Simulation summary

## bismuth tantalate (Cmmm, #65)
DFT-PBEsol results
frequency of the lowest Γ-point optical mode (negative values denote imaginary frequencies): -89.36 cm-1
average high-frequency dielectric constant: 6.902

## WSSe, nanosheet, +1.5% biaxial strain in its plane
SCAN results
frequency of the lowest Γ-point optical mode (negative values denote imaginary frequencies): 203.2 cm-1

## RuIr3Sn4 (R3, #146)
PET-OMat-S (machine-learned potential) results
frequency of the lowest Γ-point optical mode (negative values denote imaginary frequencies): 70.21 cm-1

## Mo3Ni (Pm-3m, #221)
MACE-MPA-0 (machine-learned potential) results
frequency of the lowest Γ-point optical mode (negative values denote imaginary frequencies): 119.5 cm-1

## ScGa2Al3N6 (C2/m, #12)
DFT-PBEsol results
frequency of the lowest Γ-point optical mode (negative values denote imaginary frequencies): 161.6 cm-1

## Cs2PdI6 (Fm-3m, #225), +2% uniaxial strain along [110], other dimensions held
DFT-PBEsol results
frequency of the lowest Γ-point optical mode (negative values denote imaginary frequencies): 26.95 cm-1

## BiNbO4 (Cmmm)
SevenNet-l3i5 (machine-learned potential) results
frequency of the lowest Γ-point optical mode (negative values denote imaginary frequencies): -153.4 cm-1

## Ca3SnTi2O9 (Cmmm, #65)
MACE-MPA-0 (machine-learned potential) results
frequency of the lowest Γ-point optical mode (negative values denote imaginary frequencies): -151.6 cm-1

## cassiterite (tin dioxide), -1% biaxial strain in the (110) plane
DFT-PBEsol results
frequency of the lowest Γ-point optical mode (negative values denote imaginary frequencies): 88.45 cm-1

## SbAlPAs (P3m1, #156)
DFT-PBEsol results
frequency of the lowest Γ-point optical mode (negative values denote imaginary frequencies): 35.88 cm-1

## NbMoCo2 (Cmmm, #65)
PET-OMat-S (machine-learned potential) results
frequency of the lowest Γ-point optical mode (negative values denote imaginary frequencies): 64.92 cm-1

## Zr2Ti3N5 (C2/m, #12)
PET-OMAD-S (machine-learned potential) results
frequency of the lowest Γ-point optical mode (negative values denote imaginary frequencies): 148.5 cm-1

## Ge7Si3 (R3m, #160)
PET-OMAD-S (machine-learned potential) results
frequency of the lowest Γ-point optical mode (negative values denote imaginary frequencies): 45.54 cm-1

## Mg2Pd3O8 (P63mc), on the lattice of Mg2Ni3O8
DFT-PBEsol results
frequency of the lowest Γ-point optical mode (negative values denote imaginary frequencies): 83.72 cm-1

## GeSiO2S2 (C2)
SevenNet-l3i5 (machine-learned potential) results
frequency of the lowest Γ-point optical mode (negative values denote imaginary frequencies): 61.41 cm-1

## chromium nitride (P63/mmc, #194)
DFT-PBEsol results
frequency of the lowest Γ-point optical mode (negative values denote imaginary frequencies): 200.1 cm-1

## MnZnOS (P3m1, #156), -1.5% uniaxial strain along [0001]
DFT-PBE results
frequency of the lowest Γ-point optical mode (negative values denote imaginary frequencies): 75.37 cm-1

## GeSi5 (P3m1, #156), +0.75% biaxial strain in the (0001) plane
Tersoff (force field) results
frequency of the lowest Γ-point optical mode (negative values denote imaginary frequencies): 115.3 cm-1

## Na4Br3Cl (Pm-3m, #221)
PET-MAD-S 1.6 (machine-learned potential) results
frequency of the lowest Γ-point optical mode (negative values denote imaginary frequencies): 56.60 cm-1

## InScAl2N4 (Cm)
PET-OMAD-S (machine-learned potential) results
frequency of the lowest Γ-point optical mode (negative values denote imaginary frequencies): 121.9 cm-1

## SnSi7 (Amm2, #38), +2% biaxial strain in the (001) plane
CHGNet 0.3.0 (machine-learned potential) results
frequency of the lowest Γ-point optical mode (negative values denote imaginary frequencies): 68.57 cm-1

## CdZnS2 (P3m1, #156), +1% biaxial strain in the (0001) plane
DFT-PBEsol results
frequency of the lowest Γ-point optical mode (negative values denote imaginary frequencies): 54.12 cm-1
average high-frequency dielectric constant: 6.173
isotropically averaged refractive index n(λ → ∞): 2.485

## TiW (Cmmm, #65), -3% uniaxial strain along [010]
EAM (force field) results
frequency of the lowest Γ-point optical mode (negative values denote imaginary frequencies): 116.0 cm-1

## chromium oxybromide, nanosheet
DFT-r2SCAN results
frequency of the lowest Γ-point optical mode (negative values denote imaginary frequencies): 57.18 cm-1